First-principles data

At the PBE0-D3(BJ)//ωB97X-D3(BJ) level, the gas-phase dissociative ionization e⁻ + NbPhF4 → NbF4⁺ + Ph + 2 e⁻ (remark: not checked against measurements) shows a thermochemical threshold at 0 K of 10.93 eV.
According to DFT (PBEsol), Si diffusion along the coincident-site Rh(111)/SiO2(0001) heterointerface (O-terminated α-quartz SiO2) (coincidence-site match of 13:4 surface cells, θ = 13.9°, SiO2 strain -1.5%, -1.5%) (remark: the same calculation in r2SCAN missed its lab check; an idealized interface; metastable, as the host can rebuild around the defect; may depend on the cell's width) has an activation energy for migration of the Si interstitial or interstitialcy along [-101] of 1.34 eV and an activation energy for migration of the Si interstitial or interstitialcy along [1-21] of 1.34 eV.